Simulation summary

At the r2SCAN with HSE06 band edges level, a magnesium monovacancy in MoMg3N4 in Pmn21 (site 2a at 0 0.16 0) (remark: further charges may be stable) shows a photoluminescence linewidth at 300 K for recombination of a conduction-band electron with the defect in charge state -1 of 0.47 eV. According to r2SCAN with HSE06 band edges, a zirconium atom occupying a lanthanum lattice site in CuLaS2 in P21/c (remark: further charges may be stable) has an emission bandwidth at 300 K for hole capture by a center of charge 0 of 0.26 eV.